Calculations on NaTh3 (Pm-3m) with r2SCAN meta-GGA yield a density of states within about 0.4 eV of the Fermi level of 1.361 states/eV per atom. Calculations on WC (#160) with DFT-LDA yield a density of states within about 0.4 eV of the Fermi level of 0.410 states/eV per atom. Calculations on TaMoS4 (P-6m2) with DFT-LDA (remark: doubtful) yield a density of states within about 0.4 eV of the Fermi level of 0.331 states/eV per atom. With r2SCAN meta-GGA, we obtain for a Nb atom occupying a Ti lattice site in Hf2ZrTi2N5 (#12) (site fraction 1/6) a density of states within about 0.4 eV of the Fermi level of 0.360 states/eV per atom. With DFT (PBE), we obtain for Y substituting for Ca (next to 4 Pb and 8 Sn) in Ca2Pb3Sn3 (P-4m2) (12.5% Y) (remark: doubtful) a density of states within about 0.4 eV of the Fermi level of 0.458 states/eV per atom. Calculations on RuCuAl4 (#11) with DFT (PBEsol) yield a density of states within about 0.4 eV of the Fermi level of 0.409 states/eV per atom. With DFT (PBEsol), we obtain for Mg2AsH (#123) a density of states within about 0.4 eV of the Fermi level of 0.070 states/eV per atom. With DFT (PBEsol), we obtain for neutral antisite Sn on the Ru sublattice in Ru2FeSn (#225) (32-atom host supercell) a density of states within about 0.4 eV of the Fermi level of 0.693 states/eV per atom, a spin polarisation near the Fermi level of -3.28 %, a net spin moment of the cell of 33.41 μB and a largest spin moment on one atom of 3.057 μB. Calculations on In2GaAlAs2N2 (#6) with DFT (PBE) yield a density of states within about 0.4 eV of the Fermi level of 0.093 states/eV per atom and an energy of mixing from In2GaAlN4 and In2GaAlAs4 in the Pm structure of 146.4 meV/atom. Calculations on a neutral N interstitial in Cu (Fm-3m) (27-atom cell) with r2SCAN meta-GGA yield a density of states within about 0.4 eV of the Fermi level of 0.303 states/eV per atom. Calculations on a Ga atom occupying a Si lattice site in WSiC2 (#186) (site fraction 1/8) with DFT (PBEsol) yield a density of states within about 0.4 eV of the Fermi level of 0.381 states/eV per atom. With LAK, we obtain for a B atom occupying a N lattice site (site 1 of 3) in Hf3TiCN3 (#160) (B doping level: 16.7%) a density of states within about 0.4 eV of the Fermi level of 0.282 states/eV per atom.